Computed values

* hydroxylated hexagonal La2O3(0001) surface with 10.0 OH/nm², band of the symmetric Si-C stretch of CH3 bonded to Si (one mode per cell) at the reacting site after the step O-H* + SiMe3(NMe2) → O-SiMe3* + HNMe2, 1.2 nm² cell: rev-vdW-DF2 (remark: one of several forms of this termination; the product may have lower forms) average bond length for the stretching mode 1.890 Å
* 4H-SiC (space group #186), nearest-neighbor P(C)–O(i) pair, 4H polytype, charge 0, spin 1/2, on the quasi-cubic site of C, about C1 symmetry, nucleus: Si with 1 O at 1.62 Å and 3 C at 1.85 to 1.89 Å, with the most spin: DFT-HSE06 (remark: this charge is never the stable one; probably depends on the cell's size; sensitive to the k-mesh; the isotropic part lacks core polarization) A_iso(²⁹Si) -110 MHz, anisotropic ²⁹Si hyperfine constant b (A∥ = a + 2b) -15.4 MHz
* w-AlN, nearest-neighbor Ge(Al)–Zr(Al) pair, in its lowest form at each charge: DD-r2SCAN (remark: not checked against measurements) lowest of the three principal elastic dipole components, charge -1, Fermi level pinned to the VBM (positive = lattice dilation) 13.2 eV, middle eigenvalue of the elastic dipole tensor, charge state -1, EF at the valence band maximum (positive for lattice expansion) 25.8 eV, most positive principal value of the elastic dipole tensor for charge state -1, Fermi level pinned at the VBM (positive for an expansive defect) 28.8 eV
* wurtzite GaN (space group #186), nearest-neighbor Be(Ga)–F(i) pair, charge -1, Cs symmetry, local vibrational mode: the highest of 7, shared by the defect's Be and F: HSE06 at r2SCAN's lattice ω_harm 835 1/cm
* amorphous multicomponent oxide with In, Ga and Zn cations in a mole ratio of 2:1:3, Ga atom (bonded to 5 O; 3.63 Å from the defect) at an O vacancy holding one H (charge +1; as H on metal; the missing O was bonded to 1 In and 2 Zn; nearest metals Zn at 1.8 Å, In at 2.0 Å, Zn at 2.6 Å, Zn at 3.4 Å and Zn at 3.4 Å): DFT-r2SCAN (remark: such values missed their lab check; a learned potential made the glass) C_Q(⁷¹Ga) 15.7 MHz, η (EFG) 0.19
* tetragonal SrTiO3 (space group I4/mcm), Ru on Ti's site, charge +2, spin 1, about C1 symmetry, nucleus: O with 1 Ru at 1.86 Å, 1 Ti at 2.16 Å and 2 Sr at 2.70 to 2.74 Å, 1.86 Å from the atom with the most spin, mean of 2 alike: DFT-HSE06 (remark: some of the distortion may be the host's own) ¹⁷O A-tensor eigenvalue of smallest magnitude 5.08 MHz, ¹⁷O A-tensor eigenvalue of intermediate magnitude 8.95 MHz, principal component of A(¹⁷O) with the largest absolute value -25.1 MHz, core contribution to the ¹⁷O Fermi contact term 6.31 MHz
* an extra Ni atom in amorphous Zr2Al2O7, charge +2, mean over cells: r2SCAN+rVV10 on r2SCAN geometries (remark: not checked against measurements; a learned potential made the glass) Em for migration 10 Å away from the lowest-energy site 2.72 eV
* amorphous In-Ga oxide (In:Ga = 3:1), O atom (of a hydroxyl; neighbours In at 2.16 Å (which has 6 O), In at 2.24 Å (4 O); H at 0.973 Å; 0.97 Å from the defect) at interstitial H (charge -1; as a hydroxyl; nearest metals In at 2.5 Å, Ga at 2.7 Å, In at 2.8 Å, In at 2.8 Å and In at 3.1 Å): DFT-r2SCAN (remark: such values missed their lab check; a learned potential made the glass; metals trap two of the electrons, and in HSE06 such forms are almost never as stable as charge +1) C_Q (e²qQ/h) of ¹⁷O -6.59 MHz, η (EFG) 0.43
* Hf(HCl)CpNCl adsorbed on Hf/N-terminated HfN(100): rev-vdW-DF2 (remark: some starts fell apart, so it may be short-lived) net charge of the adsorbed species by Bader analysis -2.22 e, work function shift on adsorption at 1 adsorbate per 1.03 nm² 0.22 eV, ω_max of the adsorbate (harmonic) 2974 1/cm
* In2O3 (amorphous), O atom (neighbours In at 2.08 Å (which has 5 O), In at 2.18 Å (5 O), In at 2.19 Å (5 O), In at 2.27 Å (5 O); 2.58 Å from the defect) at an O vacancy holding one H (charge +1; as H on metal; the missing O was bonded to 4 In; nearest metals In at 1.9 Å, In at 2.2 Å, In at 2.2 Å, In at 2.7 Å and In at 3.4 Å): LAK on r2SCAN geometries (remark: such values missed their lab check; a learned potential made the glass) C_Q (e²qQ/h) of ¹⁷O -1.24 MHz, η (EFG) 0.41
* amorphous multicomponent oxide with In, Ga and Zn cations in a mole ratio of 2:3:1, In atom (bonded to 6 O; 3.89 Å from the defect) at an O vacancy with one H 2.9 Å away (charge -1; as H on metal; the missing O was bonded to 1 In and 2 Ga; the metals nearest to the vacant site are Ga at 1.4 Å, Ga at 1.6 Å, In at 2.2 Å, Ga at 2.8 Å and Ga at 3.5 Å): HSE06 on r2SCAN geometries (remark: such values missed their lab check, which had only other elements; a learned potential made the glass; metals trap two of the electrons, and in HSE06 such forms are almost never as stable as charge +1; the sign means little, as η is near 1) ¹¹⁵In C_Q 179 MHz
* non-crystalline Ga-Zn oxide of metal composition Ga:Zn = 1:5, O atom (neighbours Zn at 1.86 Å (which has 3 O), Zn at 1.99 Å (4 O), Zn at 2.05 Å (4 O), Zn at 2.08 Å (5 O); 4.0 Å from the defect) at interstitial H (charge -1; as H on metal; nearest metals Zn at 1.6 Å, Zn at 1.7 Å, Zn at 3.1 Å, Zn at 3.5 Å and Ga at 3.5 Å): HSE06 ΔSCF on r2SCAN geometries (remark: not checked against measurements; a learned potential made the glass; usually not the lowest form at this charge; includes a lasting rearrangement of the glass; without the cell's charged background, about 0.2 eV higher per unit of positive charge) ΔBE(O 1s) relative to the O mean in the defect-free film 0.01 eV
* non-crystalline In-Zn oxide of metal composition In:Zn = 2:1, In atom (bonded to 5 O; 3.84 Å from the defect) at an O vacancy holding one H (charge -1; as H on metal; the missing O was bonded to 3 In; nearest metals In at 1.8 Å, In at 2.0 Å, In at 3.0 Å, In at 3.5 Å and Zn at 3.5 Å): LAK on r2SCAN geometries (remark: such values missed their lab check, which had only other elements; a learned potential made the glass; it may ionize in a larger cell; metals trap two of the electrons, and in HSE06 such forms are almost never as stable as charge +1; includes a lasting rearrangement of the glass) ¹¹⁵In C_Q 82 MHz
* α-cristobalite SiO2(101) at a hydroxyl coverage of 4.9 nm⁻² (one OH per silanol Si), reaction O-H* + Ti(OMe)4 → O-Ti(OMe)3* + MeOH (first ligand exchange), 1.63 nm² cell: HSE06-D3(BJ)//r2SCAN+rVV10 with a ωB97M-V cluster correction (remark: not checked against measurements) E(pre-reaction complex) − E(surface) − E(gas-phase reactant) -1.10 eV, overall reaction energy ΔE (isolated reactants → isolated products) -0.87 eV, reaction energy ΔEr before product desorption, referenced to the separated reactants -1.66 eV, energy change on desorption of the product molecule (adsorbed → gas) 0.79 eV
* additional germanium atom in the amorphous Ni55W45 matrix, relaxed from the largest voids, mean over sites: PBEsol on r2SCAN geometries (remark: not checked against measurements; a learned potential made the glass) dissolution energy relative to bulk Ge -0.35 eV
* TiSi2 (space group #63), carbon trapped by the silicon vacancy, the lowest of the inequivalent Si sites, C next to 2 Si and 2 Ti: r2SCAN+rVV10 on rescaled r2SCAN geometries (remark: not checked against measurements) binding energy of interstitial carbon to the vacancy excluding ZPE (positive for attraction) 1.25 eV, trapping energy of interstitial carbon at the vacancy (positive if trapping is favourable, including r2SCAN zero-point energy) 1.30 eV